Computed values

r2SCAN predicts that PdIn (P-3m1) has a mass density of 9.385 g/cc, a ⟨dNN⟩ of 2.680 Å, a unit cell dimension a of 3.262 Å, a length of lattice vector c of 8.497 Å and an avg. NN distance at the Pd site (6 neighbors) of 2.732 Å.
LDA gives PdSi (palladium monosilicide) (Pm-3m) a mass density of 8.198 g/cc, a ⟨dNN⟩ of 2.606 Å, a unit cell dimension a of 3.009 Å and an avg. NN distance at the Pd site (12 neighbors) of 2.740 Å. Experiment gives PdSi (MnP type, Pnma) a density of 7.62 g/cm³ (X-ray density).
PBEsol gives AuAg2AsS4 (P-42m) a mass density of 5.861 g/cc, a ⟨dNN⟩ of 2.344 Å, a unit cell dimension a of 5.539 Å, a length of lattice vector c of 5.688 Å and an avg. NN distance at the Ag site (4 neighbors) of 2.490 Å.
r2SCAN predicts that InB4Sb5 (R3m) has a mass density of 5.857 g/cc, a ⟨dNN⟩ of 2.334 Å, a unit cell dimension a of 3.639 Å, a length of lattice vector c of 56.86 Å and an avg. NN distance at the B site (4 neighbors) of 2.257 Å.
PBEsol predicts that WSnS2Te2 (Imm2) has a mass density of 6.237 g/cc, a ⟨dNN⟩ of 2.553 Å, a unit cell dimension a of 7.019 Å, a b lattice parameter of 8.298 Å, a length of lattice vector c of 11.37 Å and an avg. NN distance at the W site (3 neighbors) of 2.353 Å.
PBEsol predicts that Co3SeSi2S (R3m) has a mass density of 6.353 g/cc, a ⟨dNN⟩ of 2.220 Å, a unit cell dimension a of 5.041 Å, a length of lattice vector c of 12.26 Å and a d_avg (Si site to first-shell neighbours) of 2.511 Å.
PBEsol gives CsLiO (Cmcm) a mass density of 3.411 g/cc, a ⟨dNN⟩ of 2.140 Å, a b lattice parameter of 10.79 Å, a length of lattice vector c of 5.300 Å and an avg. NN distance at the Li site (2 neighbors) of 1.769 Å.
r2SCAN predicts that ordered Zr0.25Hf0.75Si (Pc) has a mass density of 8.985 g/cc, a ⟨dNN⟩ of 2.578 Å, a unit cell dimension a of 6.463 Å, a b lattice parameter of 6.896 Å, a length of lattice vector c of 6.463 Å and a lattice angle β of the conventional cell of 108.5 °.
rev-vdW-DF2 predicts that CuSnO2 (Pm) has a mass density of 6.418 g/cc, a ⟨dNN⟩ of 2.042 Å, a unit cell dimension a of 3.684 Å, a b lattice parameter of 3.456 Å, a length of lattice vector c of 4.393 Å and a lattice angle β of the conventional cell of 97.68 °.
PBEsol gives La3NaAu2O6 (C2/m) a mass density of 6.720 g/cc, a ⟨dNN⟩ of 2.123 Å, a unit cell dimension a of 6.564 Å, a b lattice parameter of 11.36 Å, a length of lattice vector c of 6.556 Å and a lattice angle β of the conventional cell of 110.0 °.
LDA gives CaSrCuO3 (Imm2) a mass density of 5.163 g/cc, a ⟨dNN⟩ of 2.058 Å, a unit cell dimension a of 3.320 Å, a b lattice parameter of 3.818 Å, a length of lattice vector c of 12.14 Å and an avg. NN distance at the Ca site (7 neighbors) of 2.461 Å.
PBEsol gives InSbO2 (R-3m) a mass density of 6.807 g/cc, a ⟨dNN⟩ of 2.450 Å, a unit cell dimension a of 3.430 Å, a length of lattice vector c of 19.29 Å and an avg. NN distance at the Sb site (6 neighbors) of 2.333 Å.
PBE gives alpha-caesium tin iodide (Pm-3m) a mass density of 4.192 g/cc, a ⟨dNN⟩ of 3.413 Å, a unit cell dimension a of 6.304 Å and an avg. NN distance at the Sn site (6 neighbors) of 3.152 Å. In experiments on it, a = 6.219 Å (α, cubic perovskite, high-temperature phase, stable above 426 K).
PBEsol gives TaGeSi (I4mm) a mass density of 10.29 g/cc, a ⟨dNN⟩ of 2.708 Å, a unit cell dimension a of 3.309 Å, a length of lattice vector c of 8.302 Å and an avg. NN distance at the Ta site (10 neighbors) of 2.727 Å.
PBE gives Pd3Al (Pm-3m) a mass density of 9.648 g/cc, a ⟨dNN⟩ of 2.762 Å, a unit cell dimension a of 3.906 Å and an avg. NN distance at the Al site (12 neighbors) of 2.762 Å.
r2SCAN gives PbMgSSe (Pmm2) a mass density of 4.675 g/cc, a ⟨dNN⟩ of 2.603 Å, a unit cell dimension a of 4.228 Å, a b lattice parameter of 4.476 Å, a length of lattice vector c of 6.429 Å and an avg. NN distance at the Mg site (4 neighbors) of 2.541 Å.
PBE gives MgCu2-type YPt2 a mass density of 14.00 g/cc, a ⟨dNN⟩ of 2.875 Å, a unit cell dimension a of 7.689 Å and an avg. NN distance at the Y site (16 neighbors) of 3.223 Å. In experiments on it, a = 7.607 Å (C15 Cu2Mg type).
PBEsol gives CaHfLi2Sn4 (P4/mmm) a mass density of 6.692 g/cc, a ⟨dNN⟩ of 3.072 Å, a unit cell dimension a of 4.508 Å, a length of lattice vector c of 8.635 Å and an avg. NN distance at the Li site (12 neighbors) of 3.144 Å.
PBEsol gives CrScF5 (Immm) a mass density of 3.196 g/cc, a ⟨dNN⟩ of 1.955 Å, a unit cell dimension a of 3.913 Å, a b lattice parameter of 6.500 Å, a length of lattice vector c of 7.843 Å and an avg. NN distance at the Sc site (6 neighbors) of 1.994 Å.
PBE predicts that Ca4Al2TaNbO12 (I4/mmm) has a mass density of 4.773 g/cc, a ⟨dNN⟩ of 2.052 Å, a unit cell dimension a of 5.520 Å, a length of lattice vector c of 15.53 Å and an avg. NN distance at the Ca site (12 neighbors) of 2.769 Å.
PBEsol predicts that cubic germanium(II) selenide (biaxial ε∥ = +3%, (001) plane) has a mass density of 5.539 g/cc, a ⟨dNN⟩ of 2.774 Å, a shortest Se–neighbor distance in the first coordination shell of 2.774 Å, a d_max from Se to its first coordination shell of 2.862 Å and a strain component in the direction normal to (001) of -0.197 %. Experiment gives unstrained GeSe (orthorhombic, Pnma) a density of 5.529 g/cm³.
PBE gives cubic lead hafnium oxide (Pm-3m) (remark: doubtful) a mass density of 9.941 g/cc, a ⟨dNN⟩ of 2.257 Å and an avg. NN distance at the Hf site (6 neighbors) of 2.084 Å.
PBE gives CsCl-type AlRh a mass density of 7.976 g/cc, a ⟨dNN⟩ of 2.599 Å, a unit cell dimension a of 3.001 Å and an avg. NN distance at the Al site (8 neighbors) of 2.599 Å. In the lab, AlRh (Pm-3m) shows a density of 8.1 g/cm³ (X-ray) and a = 2.986 Å (CsCl type).
PBEsol gives cotunnite-type ZrO2 (Pnma) a mass density of 6.858 g/cc, a ⟨dNN⟩ of 2.144 Å, a unit cell dimension a of 5.553 Å, a b lattice parameter of 3.320 Å, a length of lattice vector c of 6.473 Å and a d_avg (O site to first-shell neighbours) of 2.355 Å. When ZrO2 (phase not stated) is measured, the density is 5850 kg/m³.